Simulation summary

the aqueous cleavage of the Si-N bond of Si(NHSiH3)2(NH2)-NH2 (a cluster model of silicon nitride) by F⁻, 3 further explicit waters, etchant at 1 mol/L, associative path | PBE0-D3(BJ)/SMD//B3LYP-D4 (remark: this method missed its lab check; in ωB97M-V/SMD it lies below a neighboring minimum, so is no barrier from that side) | Gibbs energy of the second transition state relative to the separated reactants (H transfer, 25 °C): 40.1 kJ/mol
Ge(OH)2F–SiH3 + H2O (aqueous Ge–Si cleavage, SiGe cluster model), +3 explicit H2O, pure H2O, associative | r²SCAN-D4/SMD//B3LYP-D4 (remark: this method missed its lab check; in ωB97M-V/SMD it lies below a neighboring minimum, so is no barrier from that side) | Gibbs energy of the second transition state relative to the separated reactants (Ge-Si breaks, 25 °C): 165.3 kJ/mol
aqueous GeH(GeH3)(OH)–H + F⁻ reaction (Ge–H scission, cluster model of germanium), associative attack at 1 molar etchant, with 3 more water molecules included explicitly | ωB97M-V/SMD//B3LYP-D4 (remark: this method missed its lab check; no saddle was found, so a constrained structure stands in for it) | Gibbs energy of the second transition state relative to the separated reactants (Ge-H breaks, 25 °C): 145.8 kJ/mol
cleavage of the Si–N bond in the silicon nitride model cluster Si(NHSiH3)2F-NHSiH3 by aqueous OH⁻ in the presence of N(CH3)4⁺, associative reaction path, 1 M etchant as a preformed complex, 3 added explicit waters | ωB97M-V/C-PCM//B3LYP-D4 (remark: this method missed its lab check; in ωB97M-V/SMD it lies below a neighboring minimum, so is no barrier from that side) | Gibbs energy of the second transition state relative to the separated reactants (H transfer, 25 °C): 7.9 kJ/mol
SiH3–GeH3 + H2O (aqueous Si–Ge cleavage, SiGe cluster model), +3 explicit H2O, pure H2O, direct, no adduct | ωB97M-V/C-PCM//B3LYP-D4 (remark: this method missed its lab check; in ωB97M-V/SMD it lies below a neighboring minimum, so is no barrier from that side) | Gibbs energy of the second transition state relative to the separated reactants (2 H transfers, 25 °C): 96.3 kJ/mol
Ge-Si oxidation reaction of Ge(GeH3)(SiH3)(OH)-SiH3 (a molecular model of SiGe) with aqueous peroxyacetic acid, 3 additional explicit water molecules, 1 M etchant, stepwise oxidation | PBE0-D3(BJ)/SMD//B3LYP-D4 (remark: this method missed its lab check; in ωB97M-V/SMD it lies below a neighboring minimum, so is no barrier from that side) | Gibbs energy of the second transition state relative to the separated reactants (H transfer, 25 °C): 61.0 kJ/mol
cleavage of the Sc–O bond by H3PO4 in water for the Sc(OH)F(H2O)-OSc(OH)2(H2O) cluster model of Sc2O3, 1 M etchant, 3 more waters treated explicitly, bond from the metal to the incoming group forms first | ωB97M-V/C-PCM//B3LYP-D4 (remark: this method missed its lab check; in ωB97M-V/SMD it lies below a neighboring minimum, so is no barrier from that side; includes the metal's uptake of water; the metal may hold too few waters; forms with a further bridge, which can be much lower, were left out) | Gibbs energy of the second transition state relative to the separated reactants (H transfer, 25 °C): -127.5 kJ/mol | Gibbs energy of the third transition state relative to the separated reactants (Sc-O breaks, 25 °C): -114.1 kJ/mol
Si-N bond breaking by H2O (aqueous, Si3N4 cluster model Si(NH2)2F-NHSiH3), +6 explicit H2O, pure H2O, associative | ωB97M-V/C-PCM//B3LYP-D4 (remark: this method missed its lab check; in ωB97M-V/SMD it lies below a neighboring minimum, so is no barrier from that side) | Gibbs energy of the second transition state relative to the separated reactants (H transfer, 25 °C): 61.6 kJ/mol | Gibbs energy of the third transition state relative to the separated reactants (2 H transfers, 25 °C): 59.5 kJ/mol | Gibbs energy of the fifth transition state relative to the separated reactants (H transfer, 25 °C): 18.7 kJ/mol
the aqueous cleavage of the Si-Cl bond of Si(SiH3)3-Cl (a cluster model of silicon after a halogen's etch) by water (helped by NH3), 3 further explicit waters, etchant at 1 mol/L, associative path | r²SCAN-D4/SMD//B3LYP-D4 (remark: this method missed its lab check; in ωB97M-V/SMD it lies below a neighboring minimum, so is no barrier from that side) | Gibbs energy of the second transition state relative to the separated reactants (Si-Cl breaks and 2 H transfers, 25 °C): 8.3 kJ/mol
HF2⁻-induced splitting of SiH(GeH3)2-GeH3 (SiGe model cluster) at its Si–Ge bond under aqueous conditions, associative attack at 1 molar etchant, with 3 more water molecules included explicitly | LC-ωPBE-D3(BJ)/SMD//B3LYP-D4 (remark: this method missed its lab check; no saddle was found, so a constrained structure stands in for it) | Gibbs energy of the second transition state relative to the separated reactants (Si-Ge breaks, 25 °C): 114.8 kJ/mol
SiH2-Si bond cleavage on model Si(100) (edge of a Si10 cage, H caps, etchant: HF2⁻, solvent: water), associative attack at 1 molar etchant, with 3 more water molecules included explicitly | LC-ωPBE-D3(BJ)/SMD//B3LYP-D4 (remark: this method missed its lab check; no saddle was found, so a constrained structure stands in for it) | Gibbs energy of the second transition state relative to the separated reactants (Si-Si breaks, 25 °C): 122.1 kJ/mol
the aqueous cleavage of the Si-O bond of Si(OSiH3)2(OH)-OSiH3 (a cluster model of SiO2) by HF with H3PO4, 3 further explicit waters, etchant at 1 mol/L, its parts already together, associative path | ωB97M-V/SMD//B3LYP-D4 (remark: this method missed its lab check; in ωB97M-V/SMD it lies below a neighboring minimum, so is no barrier from that side) | Gibbs energy of the second transition state relative to the separated reactants (H transfer, 25 °C): 44.8 kJ/mol
Mo-O bond breaking by Cl⁻(aq) in MoO3 modeled as a MoO2(OH)-OMoO2OH cluster, 1 M etchant, 3 more waters treated explicitly, bond from the metal to the incoming group forms first | LC-ωPBE-D3(BJ)/SMD//B3LYP-D4 (remark: this method missed its lab check; the vibrations don't confirm a saddle; includes the metal's uptake of water; the metal may hold too few waters; forms with a further bridge, which can be much lower, were left out) | Gibbs energy of the second transition state relative to the separated reactants (Mo-O breaks, 25 °C): 22.1 kJ/mol
aqueous reaction in which NH3 breaks the Ge-Ge bond of the Ge model cluster GeH2(GeH3)-GeH3, microsolvated by 3 additional H2O, c(etchant) = 1 mol/L, direct path without an adduct | ωB97M-V/SMD//B3LYP-D4 (remark: this method missed its lab check; no saddle was found, so a constrained structure stands in for it) | Gibbs energy of the second transition state relative to the separated reactants (Ge-O forms, 25 °C): 141.9 kJ/mol
aqueous cleavage of the Si-Sb bond of SiH2(OH)-SbH2 (a cluster model of antimony-doped silicon) by OH⁻, associative attack at 1 molar etchant, with 3 more water molecules included explicitly | LC-ωPBE-D3(BJ)/SMD//B3LYP-D4 (remark: this method missed its lab check; in ωB97M-V/SMD it lies below a neighboring minimum, so is no barrier from that side) | Gibbs energy of the second transition state relative to the separated reactants (Si-Sb breaks, 25 °C): 6.8 kJ/mol
the aqueous oxidation of the Ge-H bond of GeH(GeH3)F-H (a cluster model of germanium) by HO2⁻, 3 further explicit waters, etchant at 1 mol/L, multistep oxidation | ωB97M-V/C-PCM//B3LYP-D4 (remark: this method missed its lab check; probably too high, as this functional overestimates saddles with a long O-O bond) | Gibbs energy of the second transition state relative to the separated reactants (H-O forms, Ge-H breaks and O-O breaks, 25 °C): 99.7 kJ/mol